Calculated properties

Formula & Case & Method & Remark & Energy of the transition state relative to the gas-phase reactant [eV] \\
\hline
the reaction HCOOH* → HCOO* + H* on Ru(0001) precovered with 1.3 PhEt per nm² & 1.59 nm² cell, PhEt: ethylbenzene & rev-vdW-DF2 & this method missed its lab check on clean surfaces' barriers; any barrier to entering the layer is left out & -0.53 \\
reaction Mo(CH2CHCH2)Cp(CO)2* → MoCp(CO)2* + CH2CHCH2* on Mo(110) precovered with 1.7 CH2CHCH2 per nm² & 1.75 nm² cell & rev-vdW-DF2 & this method missed its lab check on clean surfaces' barriers & -4.55 \\
reaction Rh(EtCp)(cod)* → Rh(cyclo[C(CHCH3)CHCHCHCH])(cod)* + H* on Rh(111) precovered with 1.3 (EtCp) per nm² & 1.57 nm² cell, cod: 1,5-cyclooctadiene & RPBE//rev-vdW-DF2 & any barrier to entering the layer is left out & 1.74 \\